DFT results

Task: estimate the DFT-r2SCAN result for Cu diffusion along the coincidence interface of Ir(111) with Ti-terminated TiN(111) (matched at 16:13 surface cells, rotated by 13.9°, TiN strained by 0.8% and 0.8%) (remark: this method missed its lab check; an idealized interface; metastable, as the host can rebuild around the defect).
Answer: E$_{segr}$ vs the solute in its ground-state site in bulk Ir (<0 = bound) -0.28 eV

Task: estimate the RPBE result for oxygen at a Σ5 (001) twist grain boundary in face-centered cubic iridium (with 1.35 solute atoms per square nanometre) (remark: the same calculation in r2SCAN missed its lab check).
Answer: segregation energy at the most stable site, relative to the most stable site in bulk Ir (negative = bound) -1.33 eV